DFT results

Task: estimate the PET-OMat-S (machine-learned potential) result for R-Nb2O5 (+2% uniaxial deformation along [100], cell otherwise fixed).
Answer: strain energy per atom 4.574 meV/atom and σ (uniaxial, tension positive) 4.954 GPa

Task: estimate the PBEsol+D3(BJ) result for SiO2 (Cc) (+1% uniaxial strain along [010]).
Answer: strain energy per atom 0.216 meV/atom and σ (uniaxial, tension positive) 0.548 GPa

Q: What does optB88-vdW give for tetragonal InTe (I4/mcm) (+1.5% shear strain between [100] and [001])?
A: The strain energy per atom is 0.323 meV/atom and the σ_shear is 0.202 GPa.

Q: What does MACE-MPA-0 (machine-learned potential) give for Al4AuCu (I422, no. 97) (-1% uniaxial strain parallel to [001])?
A: The strain energy per atom is 0.794 meV/atom and the σ (uniaxial, tension positive) is -1.588 GPa.

Q: What does DFT-PBEsol give for Na2Sb4O11 (R-3c) (+1% biaxial strain in the (10-10) plane)?
A: The strain energy per atom is 1.634 meV/atom and the average in-plane normal stress (+ tensile, − compressive) is 2.236 GPa.

Task: estimate the MACE-MPA-0 (machine-learned potential) result for smithsonite (CO3Zn) (R-3c, no. 167) (ε_biax = +1% in the (0001) plane).
Answer: strain energy per atom 1.541 meV/atom and average in-plane normal stress (+ tensile, − compressive) 2.477 GPa

Q: What does SCAN give for PbS2 (I4/mcm, no. 140) (ε_biax = -0.5% in the (100) plane)?
A: The strain energy per atom is 0.270 meV/atom and the average in-plane normal stress (+ tensile, − compressive) is -0.364 GPa.

Task: estimate the PET-OMat-S (machine-learned potential) result for a sheet of PbSe (+0.5% uniaxial strain in its plane, at right angles to a shortest lattice vector).
Answer: strain energy per atom 0.108 meV/atom and 2D uniaxial stress σ (positive in tension) 0.147 N/m